Simulation summary

| Crystal | Case | Functional | Remark | E_ads of the molecule (negative = bound) [eV] |
|---|---|---|---|---|
| OH-terminated amorphous HfO2 (6.7 OH nm⁻²) | dichlorodimethylsilane adsorbed, 1.19 nm² cell | optB88-vdW//r²SCAN+rVV10 | not checked against measurements; includes a rearrangement of the surface; one patch of a glass that a learned potential made; the adsorbed molecule has a nearly broken bond | -0.83 |